When a Zn atom (bonded to 4 O; 3.79 Å from the defect) at interstitial H (charge -1; as H on metal; nearest metals Zn at 1.7 Å, In at 1.9 Å, Zn at 2.5 Å, Zn at 3.2 Å and In at 3.3 Å) in indium zinc oxide (amorphous, 1 In per 1 Zn) is calculated with HSE06 on r2SCAN geometries (remark: such values missed their lab check; a learned potential made the glass; usually not the lowest form at this charge), the ⁶⁷Zn C_Q is -22.8 MHz.

We ran LAK on r2SCAN geometries on a Zn atom (bonded to 4 O; 2.64 Å from the defect) at interstitial H (charge +1; as a hydroxyl; nearest metals Zn at 2.5 Å, In at 2.6 Å, Zn at 2.6 Å, Zn at 2.6 Å and Zn at 2.6 Å) in indium zinc oxide (amorphous, 1 In per 3 Zn) (remark: such values missed their lab check; a learned potential made the glass) and found that its ⁶⁷Zn C_Q is -17.7 MHz.

When a Zn atom (bonded to 4 O; 2.66 Å from the defect) at interstitial H (charge -1; as H on metal; nearest metals Ga at 1.6 Å, Zn at 1.8 Å, Zn at 2.5 Å, Ga at 2.6 Å and Zn at 2.7 Å) in a-InGaZnO4 (cooling rate 3 K/ps) is calculated with DFT-r2SCAN (remark: such values missed their lab check; a learned potential made the glass; usually not the lowest form at this charge), the ⁶⁷Zn C_Q is -27.2 MHz and the EFG asymmetry parameter η is 0.46.

We ran HSE06 on r2SCAN geometries on a Zn atom (bonded to 4 O; 3.56 Å from the defect) at an O vacancy holding one H (charge -1; as H on metal; the missing O was bonded to 1 Ga and 2 Zn; nearest metals Zn at 1.6 Å, Zn at 1.7 Å, Zn at 2.1 Å, Zn at 2.2 Å and Zn at 3.3 Å) in In-Ga-Zn oxide (amorphous, 1:1:4 metal atomic ratio) (remark: such values missed their lab check; a learned potential made the glass; it may ionize in a larger cell; metals trap two of the electrons, and in HSE06 such forms are almost never as stable as charge +1; includes a lasting rearrangement of the glass) and found that its ⁶⁷Zn C_Q is 14.3 MHz.